Calculated properties

formula	symmetry	functional	result
V$_{3}$S$_{4}$	P6$_{3}$/m	r2SCAN meta-GGA	enthalpy of formation -1.26 eV/atom
Y5Pd14	P4/m	r2SCAN meta-GGA	magnetic moment 0.00 μB per atom
VCo$_{3}$Pb$_{2}$F$_{12}$	R3	HSE06 hybrid DFT	calculated band-gap energy 2.42 eV
Pd$_{3}$Rb$_{2}$S$_{4}$	Fmmm	QSGW with the vertex	QP energy gap at the vertex-corrected QSGW level 2.43 eV; smallest direct gap in vertex-corrected quasiparticle self-consistent GW 2.55 eV
TiAlRbO$_{4}$	P6$_{3}$	an optimally tuned hybrid (PBE-based, with a spin-orbit correction)	calculated energy difference ΔE$_{g}$ between the smallest direct and fundamental band gaps using the optimally tuned (OT) hybrid 0.06 eV
BiHgAs	P3m1	r2SCAN+rVV10	bulk modulus B 29 GPa
Zn$_{2}$Be	I4/mcm	r2SCAN meta-GGA	magnetic moment 0.00 μB per atom
V$_{2}$PdF$_{12}$	P2$_{1}$	r2SCAN+U+rVV10	shear modulus 13 GPa; Young's modulus of elasticity 32 GPa